First-principles data

adsorbed Ti monomer on Cu(111) stretched biaxially by 3% by r2SCAN+rVV10 => shortest distance to an Cu atom at the transition state of the lowest-barrier hop 2.42 Å, height above the topmost atom of the clean surface at the saddle point of the lowest-barrier hop 1.89 Å, Bader charge at the transition state for the most favourable hop 0.95 e, magnitude of the adatom's Hirshfeld magnetic moment (spin only) at the easiest hop's transition state 1.90 μB